Calculated properties

With r2SCAN, we obtain for a two-dimensional (2D) nanosheet of CoSb2O3Br2 (P-1) (1L) (remark: not the ground state) an ionization potential (IP) of 5.73 eV.
Calculations on a neutral Hf interstitial in HfZr2Pd (P4/mmm) (32-atom cell) with r²SCAN-L yield a N(E) within ~0.4 eV of EF of 0.986 states/eV per atom.
With r²SCAN+D3(BJ), we obtain for a neutral S vacancy (site 2 of 3) in zirconium disulphide (C2/m) (36-atom supercell) (remark: doubtful: the moment doesn't fit the electron count, so bands are partly filled on this k-mesh) a net spin magnetic moment per cell of 1 μB and a highest spin magnetic moment among all atomic sites of 0.157 μB.
With HSE06, we obtain for a neutral K-on-Rb antisite (site 2 of 2) in Rb2KTlBr4 (rubidium potassium thallium bromide) (P2/m) (32-atom supercell) a calculated largest eigenvalue gap in the neighborhood of the Fermi level of 4.734 eV and a calculated gap between the highest occupied and lowest unoccupied levels of 4.734 eV.
With HSE06, we obtain for the (110) facet of Fr2ScInCl6 (francium scandium indium chloride) (Fm-3m) (11.6 Å thick film) an ionization potential (IP) of 6.25 eV.
With r2SCAN, we obtain for the (100) facet of intermetallic Pu2Pd2In (P4/mbm) (11.1 Å thick film) (remark: not the ground state) a N(E) within ~0.2 eV of EF of 1.425 states/eV per atom, a degree of spin polarisation around EF of 60.25 % and a highest spin magnetic moment among all atomic sites of 5.467 μB.
Calculations on intermetallic LaAu2 (Imma) with HSE12s yield a calculated band gap Eg of 0.00 eV.
With r²SCAN+SOC, we obtain for a Sr-on-La substitution in LaPdSi (lanthanum palladium silicide) (P213) (substituted fraction x = 1/8) a N(E) within ~0.4 eV of EF of 0.503 states/eV per atom.
With HSE12s, we obtain for the (010) surface of Fe6PdNi5 (Cmmm) (15.9 Å film) (remark: doubtful: the cells may be in different spin or electronic states, so their differences needn't come from the stated change) a net spin moment of 2.01 μB per atom.
Calculations on LaYAgCu (P4mm) with r²SCAN+SOC yield a N(E) within ~0.2 eV of EF of 0.782 states/eV per atom.
Calculations on the (110) surface of ScZr2Fe (Pnma) (7.7 Å film) with HSE03 yield a workfunction of 3.08 eV.
Calculations on intermetallic Ca3Ni2Ga3 (C2/m) with PBEsol yield an enthalpy of formation of -0.42 eV atom⁻¹.
Calculations on Zn3S2Se (Cmc21) with r²SCAN+SOC yield an enthalpy of formation of -0.94 eV atom⁻¹.
With PBEsol, we obtain for LaSi (P21/m) a N(E) within ~0.4 eV of EF of 0.817 states/eV per atom.
Calculations on the (110) facet of CuBO2 (I-42d) (6.1 Å thick film) with HSE06 yield a mean NN distance of 1.558 Å, a slab thickness between the outermost nuclei of 5.478 Å and a minimum atomic pair distance r_min of 1.334 Å.
Calculations on the (001) surface of Ta2W (I4/mmm) (4.9 Å film) with HSE06 (remark: doubtful) yield a workfunction of 3.53 eV.